Pt1 Rh2 Ru1 in I-4m2, tetragonal, neutral Pt(Rh) defect (site 1 of 2), vs. pure elements, 32 atoms/cell by PET-MAD-S 1.6 (machine-learned potential) => formation energy -0.06 eV
Cu1 Fe1 Hf2 in Fm-3m, cubic, neutral Hf(Fe) defect, vs. pure elements, 32 atoms/cell by PET-OMat-S (machine-learned potential) => formation energy 2.17 eV
Sn2Ge3Se4Te in Cm, neutral Sn vacancy (next to 5 Se and 1 Te), 30-atom cell, from the pure elements by PET-OMat-S (machine-learned potential) => formation energy 0.73 eV
Ag5 In3 in P3m1, trigonal, neutral V(Ag) defect (site 2 of 5), supercell of 32 atoms, under silver-rich conditions by PET-OMAD-S (machine-learned potential) => formation energy 0.78 eV